formula, symmetry, functional, result
BaCuScS3, Cmcm, "an independent-particle absorption spectrum (r²SCAN, shifted to HSE06's gap)", IPA optical dielectric constant 6.47; static birefringence Δn (IPA) 0.141; static refractive index in the independent-particle approximation 2.54; spread of the absorption onset energy E_onset between polarisations 0.61 eV; computed absorption onset relative to the band gap 0.69 eV
SrLa4Ti4O15, P3c1, r2SCAN meta-GGA, clamped-ion dielectric permittivity ε(∞) 5.41; min ω_opt(Γ) 40 cm⁻¹; highest zone-centre phonon wavenumber with the longitudinal-optical (LO) correction 785 cm⁻¹; mean infrared-active phonon frequency 116 cm⁻¹